* NbRuCoAl (P4mm), -1% uniaxial strain along [001]: GGA-PBEsol volume 14 A^3/atom
* InGa2N3 (I-4m2): GFN1-xTB (tight binding) lowest zone-center optical phonon frequency (negative if imaginary) 89.19 cm^-1
* ordered In0.5Al0.5N (P3m1): GGA-PBEsol calculated density 5.458 g/cm^3, mean nearest-neighbour (NN) spacing 1.954 Å, lattice parameter along the a axis 3.307 Å, c-axis lattice parameter 5.454 Å, mean distance between the nitrogen site and the 4 closest atoms 2.036 Å
* Si2CGe (Cm), +1.2% biaxial strain parallel to (010): GGA-PBEsol (remark: doubtful) strain energy E_s 2.173 meV/atom
* Zr3NbC4 (R-3m), -2% biaxial strain parallel to (0001): revTPSS near-Fermi-level density of states (DOS, window half-width ≈ 0.2 eV) 0.266 states/eV per atom
* ordered ZnSe0.5Te0.5 (R3m): GGA-PBE K_0 49 GPa
* CaMgSn2 (P4/mmm): LAK (remark: doubtful) average Fermi velocity 7.665 10⁵ m/s
* ZrSn2Si3O12 (P1): GGA-PBEsol formation energy per atom -2.4 eV atom⁻¹